Calculations on the (100) surface of InPO₄ (indium phosphate) (I4̄, tetragonal) (7.8 Å thick film) with LDA yield a VBM depth below vacuum of 8.53 eV.